Simulation summary

Within DFT-r2SCAN, La4Ga2O9 (P21/c, no. 14) is found to have an average La Bader charge of 2.17 e, an average Ga Bader charge of 1.88 e and an average O Bader charge of -1.38 e.
Within DFT-r2SCAN, SnGe(PO4)2 (C2/m) is found to have an average Sn Bader charge of 1.62 e, an average Ge Bader charge of 2.69 e, an average P Bader charge of 3.89 e and an average O Bader charge of -1.51 e.
MnRhVSe4 (P1, no. 1) was studied in DFT-r2SCAN, where its average Mn Bader charge equals 1.16 e, its average Rh Bader charge equals 0.33 e, its average V Bader charge equals 1.36 e and its average Se Bader charge equals -0.71 e.
Within r2SCAN+U, CaMg14CrO16 (Pmmm, no. 47) is found to have an average Ca Bader charge of 1.47 e, an average Mg Bader charge of 1.74 e, an average Cr Bader charge of 1.41 e and an average O Bader charge of -1.71 e.
Ba2Zn7F18 (P-1) was studied in DFT-r2SCAN, where its average Ba Bader charge equals 1.77 e, its average Zn Bader charge equals 1.51 e and its average F Bader charge equals -0.78 e.
Pb2NiUS5 (Cmc21, no. 36) was studied in DFT-r2SCAN, where its average Pb Bader charge equals 1.13 e, its average Ni Bader charge equals 0.67 e, its average U Bader charge equals 2.10 e and its average S Bader charge equals -1.00 e.
Nb2Cu2GeSi (P4mm, no. 99) was studied in DFT-r2SCAN, where its average Nb Bader charge equals 0.94 e, its average Cu Bader charge equals -0.17 e, its average Ge Bader charge equals -0.86 e and its average Si Bader charge equals -0.68 e.
LaY3Mg4 (P4/mmm) was studied in DFT-r2SCAN, where its average La Bader charge equals 0.55 e, its average Y Bader charge equals 0.96 e and its average Mg Bader charge equals -0.85 e.